DFT results

Formula, Symmetry, Functional, Remark, Result
monoclinic Cu4 S7 Se1 Sn2 Zn2, Pm, PET-MAD-S 1.6+D3(BJ) (machine-learned potential), -, shear modulus (VRH average) 27.97 GPa; Hill Young's modulus EH 74.56 GPa; maximum zone-centre phonon frequency ω_max of the modelled cell 348.3 cm^-1; alloy formation enthalpy from the Pmn21 parent compounds Cu₂ZnSnS₄ and Cu₂ZnSnSe₄ 2.727 meV/atom; isotropic Poisson ratio (VRH) 0.333; longitudinal wave velocity of the polycrystalline aggregate 4.810 km s⁻¹
tetragonal Ge2 La1 Pd1 Si1, I4mm, MACE-MPA-0 (machine-learned potential), -, shear modulus (VRH average) 38.13 GPa; Hill Young's modulus EH 100.4 GPa; elastic stiffness c11 134.8 GPa; elastic stiffness c12 63.43 GPa; elastic stiffness c13 69.62 GPa; elastic stiffness c33 145.0 GPa
tetragonal N4 Sc2 Sn1 Zn1, I4̄, DFT (PBEsol), -, shear modulus (VRH average) 46.45 GPa; Hill Young's modulus EH 125.9 GPa; elastic stiffness c11 179.9 GPa; elastic stiffness c12 127.3 GPa; elastic stiffness c13 129.1 GPa
orthorhombic Cl3 F1 Nb1 Rb2, Immm, MACE-MPA-0 (machine-learned potential), -, shear modulus (VRH average) 11.15 GPa; Hill Young's modulus EH 28.76 GPa; isotropic Poisson ratio (VRH) 0.290; longitudinal wave velocity of the polycrystalline aggregate 3.332 km s⁻¹; polycrystalline shear wave velocity 1.813 km s⁻¹; θD^el 200.2 K
Ga3NP2, Imm2, PET-OMAD-S (machine-learned potential), -, "shear modulus (VRH average) 57.64 GPa; Hill Young's modulus EH 145.3 GPa; isotropic Poisson ratio (VRH) 0.260; hardness (Vickers, empirical estimate) 8.704 GPa; longitudinal wave velocity of the polycrystalline aggregate 6.143 km s⁻¹; polycrystalline shear wave velocity 3.496 km s⁻¹"
tetragonal Mo4 Nb3 Ta1, P4/mmm, MACE-MPA-0 (machine-learned potential), -, shear modulus (VRH average) 73.72 GPa; Hill Young's modulus EH 202.0 GPa; elastic stiffness c11 470.3 GPa; elastic stiffness c12 152.7 GPa; elastic stiffness c13 153.8 GPa; elastic stiffness c33 472.7 GPa
orthorhombic Al1 Ga5 N6, Cmmm, DFT (PBEsol), -, shear modulus (VRH average) 163.1 GPa; Hill Young's modulus EH 398.2 GPa; isotropic Poisson ratio (VRH) 0.221; longitudinal wave velocity of the polycrystalline aggregate 8.123 km s⁻¹; polycrystalline shear wave velocity 4.862 km s⁻¹
cubic Fe1 Hf1 Ru1 Sc1, F4̄3m, MACE-MPA-0 (machine-learned potential), -, shear modulus (VRH average) 82.01 GPa; Hill Young's modulus EH 211.6 GPa; elastic stiffness c11 318.8 GPa; elastic stiffness c12 92.28 GPa; elastic stiffness c44 65.93 GPa; isotropic Poisson ratio (VRH) 0.290
tetragonal La2 O2 Te1, I4/mmm, PET-OMAD-S (machine-learned potential), -, shear modulus (VRH average) 34.06 GPa; Hill Young's modulus EH 87.29 GPa; elastic stiffness c11 158.4 GPa; elastic stiffness c12 -3.67 GPa; elastic stiffness c13 38.13 GPa; elastic stiffness c33 138.3 GPa
orthorhombic Ir1 Mo1 Nb1 Ru1, Pmmm, MACE-MPA-0 (machine-learned potential), -, shear modulus (VRH average) 92.72 GPa; Hill Young's modulus EH 247.3 GPa; isotropic Poisson ratio (VRH) 0.334; longitudinal wave velocity of the polycrystalline aggregate 5.392 km s⁻¹; polycrystalline shear wave velocity 2.695 km s⁻¹; θD^el 359.6 K
AuInTe2, I-42d, DFT (PBEsol), -, shear modulus (VRH average) 16.10 GPa; Hill Young's modulus EH 43.65 GPa; elastic stiffness c11 63.02 GPa; elastic stiffness c12 44.04 GPa; elastic stiffness c13 44.12 GPa; elastic stiffness c33 62.90 GPa
monoclinic Ge1 Hf1 N4 Pb2, Cm, SevenNet-0 (machine-learned potential), -, shear modulus (VRH average) 24.59 GPa; Hill Young's modulus EH 65.52 GPa; isotropic Poisson ratio (VRH) 0.332; longitudinal wave velocity of the polycrystalline aggregate 3.309 km s⁻¹; polycrystalline shear wave velocity 1.659 km s⁻¹; θD^el 216.5 K
tetragonal Cl1 Cs1 F1, I4/mmm, SevenNet-0 (machine-learned potential), -, shear modulus (VRH average) 4.01 GPa; Hill Young's modulus EH 11.01 GPa; elastic stiffness c11 20.08 GPa; elastic stiffness c12 10.27 GPa; elastic stiffness c13 9.29 GPa; elastic stiffness c33 32.26 GPa
Pd8Zn, I4/mmm, PET-MAD-S 1.6 (machine-learned potential), -, shear modulus (VRH average) 41.19 GPa; Hill Young's modulus EH 114.2 GPa; elastic stiffness c11 242.8 GPa; elastic stiffness c12 108.1 GPa; elastic stiffness c13 154.2 GPa; elastic stiffness c33 192.5 GPa
orthorhombic Cd3 Mg1 Se2 Te2, Amm2, PET-MAD-S 1.6 (machine-learned potential), -, shear modulus (VRH average) 13.95 GPa; Hill Young's modulus EH 37.64 GPa; isotropic Poisson ratio (VRH) 0.349; longitudinal wave velocity of the polycrystalline aggregate 3.429 km s⁻¹; polycrystalline shear wave velocity 1.651 km s⁻¹; θD^el 175.1 K
trigonal Ge1 Hg1 S1, P3m1, rVV10, -, shear modulus (VRH average) 5.60 GPa; Hill Young's modulus EH 15.58 GPa; elastic stiffness c11 50.24 GPa; elastic stiffness c12 17.01 GPa; elastic stiffness c13 17.16 GPa
orthorhombic Al1 Co2 Lu2, Immm, SevenNet-l3i5 (machine-learned potential), -, shear modulus (VRH average) 25.76 GPa; Hill Young's modulus EH 71.02 GPa; isotropic Poisson ratio (VRH) 0.379; longitudinal wave velocity of the polycrystalline aggregate 3.747 km s⁻¹; polycrystalline shear wave velocity 1.656 km s⁻¹; θD^el 214.3 K
monoclinic Mo1 Ta1 W1 Zr1, Pm, EAM (force field), -, shear modulus (VRH average) 85.66 GPa; Hill Young's modulus EH 226.1 GPa; isotropic Poisson ratio (VRH) 0.320; longitudinal wave velocity of the polycrystalline aggregate 4.991 km s⁻¹; polycrystalline shear wave velocity 2.569 km s⁻¹; θD^el 328.9 K
cubic Ge1 V7, Pm3̄, MACE-MPA-0 (machine-learned potential), -, shear modulus (VRH average) 63.26 GPa; Hill Young's modulus EH 164.6 GPa; elastic stiffness c11 235.3 GPa; elastic stiffness c12 88.82 GPa; elastic stiffness c44 57.35 GPa; isotropic Poisson ratio (VRH) 0.301
trigonal S2 Se1 Te3 Zn6, P3m1, Stillinger-Weber (force field), -, shear modulus (VRH average) 34.94 GPa; Hill Young's modulus EH 92.69 GPa; elastic stiffness c11 161.4 GPa; elastic stiffness c12 77.72 GPa; elastic stiffness c13 54.86 GPa; elastic stiffness c33 119.3 GPa
W2AlInO8, Cm, PET-OMat-S (machine-learned potential), doubtful: it relaxed to a cell whose proportions differ from the given one's by over 8%, shear modulus (VRH average) 94.34 GPa; Hill Young's modulus EH 244.1 GPa; maximum zone-centre phonon frequency ω_max of the modelled cell 793.5 cm^-1; alloy formation enthalpy from the C2/m parent compounds WAlO₄ and WInO₄ 8.132 meV/atom; isotropic Poisson ratio (VRH) 0.294; longitudinal wave velocity of the polycrystalline aggregate 6.505 km s⁻¹
orthorhombic O1 S1 Sc1, Cmce, PET-MAD-S 1.6+D3(BJ) (machine-learned potential), -, shear modulus (VRH average) 50.11 GPa; Hill Young's modulus EH 132.2 GPa; isotropic Poisson ratio (VRH) 0.319; longitudinal wave velocity of the polycrystalline aggregate 7.109 km s⁻¹; polycrystalline shear wave velocity 3.666 km s⁻¹; θD^el 509.4 K
TiHfCr4, F-43m, MACE-MPA-0 (machine-learned potential), -, shear modulus (VRH average) 45.48 GPa; Hill Young's modulus EH 125.5 GPa; elastic stiffness c11 209.4 GPa; elastic stiffness c12 155.3 GPa; elastic stiffness c44 64.44 GPa; isotropic Poisson ratio (VRH) 0.379
RbNaBr2, R-3m, BEEF-vdW, -, shear modulus (VRH average) 8.11 GPa; Hill Young's modulus EH 20.62 GPa; elastic stiffness c11 23.57 GPa; elastic stiffness c12 10.20 GPa; elastic stiffness c13 10.62 GPa
BaZnSbH, P3m1, MACE-MPA-0+D3(BJ) (machine-learned potential), -, shear modulus (VRH average) 31.76 GPa; Hill Young's modulus EH 77.42 GPa; elastic stiffness c11 105.5 GPa; elastic stiffness c12 32.41 GPa; elastic stiffness c13 24.49 GPa; elastic stiffness c33 58.45 GPa
rhombohedral Cu1 P1 S1 Si1, R3m, DFT (PBEsol), -, shear modulus (VRH average) 46.93 GPa; Hill Young's modulus EH 121.7 GPa; elastic stiffness c11 167.2 GPa; elastic stiffness c12 70.13 GPa; elastic stiffness c13 59.65 GPa; elastic stiffness c33 186.7 GPa
luzonite-type InGa₃N₄, -, DFT (PBEsol), -, "shear modulus (VRH average) 87.55 GPa; Hill Young's modulus EH 224.4 GPa; maximum zone-centre phonon frequency ω_max of the modelled cell 649.6 cm^-1; alloy formation enthalpy from the F4̄3m parent compounds GaN and InN 41.71 meV/atom; isotropic Poisson ratio (VRH) 0.282; hardness (Vickers, empirical estimate) 13.22 GPa"
Hg2Zn2STe2Se, Pm, DFT (PBEsol), -, shear modulus (VRH average) 18.39 GPa; Hill Young's modulus EH 49.29 GPa; isotropic Poisson ratio (VRH) 0.340; longitudinal wave velocity of the polycrystalline aggregate 3.337 km s⁻¹; polycrystalline shear wave velocity 1.641 km s⁻¹; θD^el 182.2 K
tetragonal Al2 Nb2 Zr1, P4/mbm, MACE-MPA-0 (machine-learned potential), -, shear modulus (VRH average) 74.37 GPa; Hill Young's modulus EH 194.0 GPa; elastic stiffness c11 265.8 GPa; elastic stiffness c12 96.90 GPa; elastic stiffness c13 140.0 GPa; elastic stiffness c33 202.6 GPa
orthorhombic Al3 Ca2 Ga1 Zn4, C222, PET-OMAD-S (machine-learned potential), -, shear modulus (VRH average) 37.91 GPa; Hill Young's modulus EH 94.64 GPa; maximum zone-centre phonon frequency ω_max of the modelled cell 297.8 cm^-1; alloy formation enthalpy from the I4/mmm parent compounds CaZn₂Al₂ and CaZn₂Ga₂ -1.806 meV/atom; isotropic Poisson ratio (VRH) 0.248; longitudinal wave velocity of the polycrystalline aggregate 5.066 km s⁻¹
rhombohedral Au1 La1 Se1 Te1, R3̄m, SevenNet-l3i5 (machine-learned potential), -, shear modulus (VRH average) 10.19 GPa; Hill Young's modulus EH 27.77 GPa; elastic stiffness c11 73.41 GPa; elastic stiffness c12 51.96 GPa; elastic stiffness c13 14.71 GPa; elastic stiffness c33 34.96 GPa
Ta2MoPd, P4/mmm, EAM (force field), -, shear modulus (VRH average) 64.24 GPa; Hill Young's modulus EH 175.2 GPa; elastic stiffness c11 266.3 GPa; elastic stiffness c12 182.0 GPa; elastic stiffness c13 191.5 GPa; elastic stiffness c33 260.6 GPa